DFT results

Compound  System  Method  Remark  Result
Tl-doped ZnO (P63mc, 6.25% of Zn sites substituted, 2.6×10²¹ cm⁻³)  periodically doped with neutral impurities, r2SCAN cell parameters from before doping, excluding SOC  TASK on r2SCAN geometries  not checked against measurements; its carriers are neither clearly free nor bound; the conduction band edge is ill-defined  shift on doping of the lowest level into which the conduction band edge splits (majority spin) -1.166 eV; spectral weight of the lowest level into which the conduction band edge splits (majority spin) 65 %; shift on doping of the second-lowest level into which the conduction band edge splits (majority spin) 1.214 eV; spectral weight of the second-lowest level into which the conduction band edge splits (majority spin) 31 %
F-43m InSb containing 4.5×10²⁰ cm⁻³ of Si_In defects (3.12% of In sites)  periodic dopant array, charge state q = 0, cell fixed to the undoped r2SCAN+rVV10 lattice, no SOC  r2SCAN meta-GGA  not checked against measurements; the doped cell's gap is inverted  shift on doping of the lowest level into which the conduction band edge splits -0.157 eV; spectral weight of the lowest level into which the conduction band edge splits 89 %; shift on doping of the second-lowest level into which the conduction band edge splits 0.490 eV; spectral weight of the second-lowest level into which the conduction band edge splits 8 %